DFT (PBE) run on Sc2CS (space group P3m1) finished: calculated band gap = 1.29 eV
DFT (r2SCAN) run on titanium platinum silicide (TiPtSi2) (space group Pmc2_1), (010) surface, film thickness 18.7 Å finished: WF = 4.85 eV
DFT (PBE) run on thallium bismuth chloride (TlBiCl4) (space group Cmmm), (010) surface, film thickness 20.2 Å finished: calculated band gap = 1.77 eV
DFT (PBEsol) run on titanium nickel arsenide (TiNi3As4) (space group P-3m1), Ta_Ti defect, 1/4 substitution finished: electronic density of states near the Fermi level (within about 0.4 eV) = 0.481 states/eV per atom
HSE06@PBE run on rubidium fluoride (RbF) (space group Fm-3m), (001) surface, film thickness 8.2 Å finished: electron affinity χ = 0.65 eV
DFT (PBEsol) run on Ta6InPb intermetallic (space group Pm-3), In_Pb⁰ defect, 32-atom host supercell, chemical potentials taken from the elemental phases (remark: doubtful: it includes the strain energy of another functional's geometry) finished: energy of formation = -0.46 eV
DFT (PBEsol) run on NbC (space group F-43m), (110) surface, 8.5 Å film finished: mean nearest-neighbour distance = 2.031 Å, film thickness (nucleus to nucleus) = 6.837 Å, minimum distance between any two atoms = 2.008 Å
DFT (r2SCAN) run on tungsten molybdenum silicide (WMoSi4), (010) film, ~8 Å thick ({001} of the parent tetragonal lattice) finished: WF = 4.55 eV
LAK run on Mg1 Na2 S1 Se1 (space group I2_12_12_1) (remark: doubtful: the cell isn't fully relaxed) finished: atomic volume = 25.8 Å³ per atom
DFT (PBE) run on hafnium cobalt germanide (Hf4Co7Ge6) (space group Im-3m), Nb_Hf defect, Nb doping level: 12.5% finished: electronic density of states near the Fermi level (within about 0.4 eV) = 0.539 states/eV per atom, spin polarisation near the Fermi level = 6.57 %, net μ_spin per cell = 1.892 μ_B, largest local spin magnetic moment μ_spin = 0.261 μ_B
DFT (PBEsol) run on Hf2 O8 Pb1 Si1 (space group I-4m2) finished: density = 8.142 g/cm³, mean nearest-neighbour distance = 1.877 Å, a = 6.731 Å, c-axis length = 6.484 Å, avg. distance from Hf to its 4 NNs = 2.114 Å
DFT (LDA) run on Ag2 Bi1 Cs1 K3 Sb1 (space group Pm) finished: average electron effective mass = 0.19 m_0
HSE06@PBE run on S1 Se1 Zr1 (space group P3m1), sheet, 2-layer-thick film finished: calculated minimum direct band gap = 2.246 eV
DFT (PBE) run on CuPt-ordered In2PAs (11-20) surface (space group R3m), film thickness 6.3 Å (remark: doubtful: it includes the strain energy of another functional's geometry) finished: E_surf = 0.54 J/m^2
r²SCAN+rVV10 run on PbCdSSe (space group P3m1), (11-20) surface, 8.1 Å film finished: calculated minimum direct band gap = 1.778 eV
DFT (LDA) run on Mg2GeO4 (space group I-42d) finished: calculated band gap = 3.23 eV; vs experimental value: Mg2GeO4 (spinel, Fd-3m): optical gap 5.1 eV (film, spectroscopic ellipsometry)